{"formula": "PtNiSe₂", "case": "free-standing 2D crystal, bilayer, 180° twist, Se on top of Ni", "xc": "PBE+D3(BJ)", "a-axis length [Å]": 3.637, "average distance from each atom to its closest neighbor [Å]": 2.372, "vertical height h between the lowest and highest atoms [Å]": 10.06, "spacing d between monolayer centers in the bilayer [Å]": 6.388}
{"formula": "SnPb₃Te₄", "sg": "#160", "xc": "PBEsol", "a-axis length [Å]": 9.058, "lattice parameter c [Å]": 11.10, "mass density [g/cm^3]": 7.903, "average distance from each atom to its closest neighbor [Å]": 3.181, "average distance between Te and its 6 nearest neighbours [Å]": 3.203}